Computed values

- InGa2AlS6 [Cm]: DFT-PBE average distance from the S site to the atoms in its nearest-neighbour shell 2.436 angstrom
- TaVS5 [Pm]: DFT-PBE average distance from the S site to the atoms in its nearest-neighbour shell 2.384 angstrom
- Li2FeS3 [Cm]: DFT-PBEsol average distance from the S site to the atoms in its nearest-neighbour shell 2.242 angstrom
- ordered Hf0.5Ti0.5S2 [No. 11]: DFT-PBEsol average distance from the S site to the atoms in its nearest-neighbour shell 2.519 angstrom
- Al2S3 [No. 9]: DFT-PBEsol average distance from the S site to the atoms in its nearest-neighbour shell 2.270 angstrom
- monoclinic Cr3S4: DFT-PBE (remark: not the ground state) average distance from the S site to the atoms in its nearest-neighbour shell 2.439 angstrom
- TaNbS5 [No. 10]: DFT-PBEsol average distance from the S site to the atoms in its nearest-neighbour shell 2.316 angstrom